According to TASK on r²SCAN geometries, MgZnO2 (Pmc2₁) with 12.5% Sb substitution for Zn (2.6×10²¹ cm⁻³) (ordered alloy, charge-neutral dopants repeated periodically, cell at the pristine-host r2SCAN lattice, dopant site symmetry m (Cs), spin-orbit omitted) (remark: not checked against measurements; the host is distorted throughout the cell; another form is close in energy, and other methods may prefer it) has a mean energy of the minority-spin Sb p level in the conduction band (above the valence band edge) of 5.42 eV, a bottom of the minority-spin Sb p level in the conduction band (above the valence band edge) of 4.40 eV, a top of the minority-spin Sb p level in the conduction band (above the valence band edge) of 7.13 eV, a filling of the minority-spin Sb p level in the conduction band of 0.0 % and a share on Sb of the minority-spin Sb p level in the conduction band of 45 %.